First-principles data

Within LAK ΔSCF on r2SCAN geometries, a Ga atom (with a share of the trapped electrons; neighbours O at 1.84, 1.84 and 1.95 Å; nearest metal In at 2.68 Å; 1.63 Å from the defect) at an O vacancy (charge 0; the missing O was bonded to 1 In and 2 Ga; nearest metals In at 1.6 Å, Ga at 1.6 Å, Ga at 2.5 Å, Ga at 3.3 Å and Ga at 3.6 Å) in low-density non-crystalline InGaZnO4 (mass density 4.75 g/cm³) (remark: not checked against measurements; a learned potential made the glass; includes a lasting rearrangement of the glass) is found to have a Ga 2p binding energy relative to the average for gallium in the defect-free film of -0.84 eV.